DFT results

## monoclinic Ag₇Al (No. 12)
r2SCAN+D3(BJ) results
electronic DOS in a window of about ±0.4 eV centered on the Fermi energy: 0.277 states/eV per atom

## cubic Nb₃Ir (No. 223), Al_Ir defect, 1 in 8
r2SCAN-L results
electronic DOS in a window of about ±0.4 eV centered on the Fermi energy: 0.773 states/eV per atom

## orthorhombic Ag₅Cu₃ (No. 25), Au_Cu defect (site 2 of 2), 1 in 12
BEEF-vdW results
electronic DOS in a window of about ±0.4 eV centered on the Fermi energy: 0.269 states/eV per atom

## tetragonal Y₂Pd₃RhGe₄ (No. 115)
HSEsol results
electronic DOS in a window of about ±0.4 eV centered on the Fermi energy: 0.386 states/eV per atom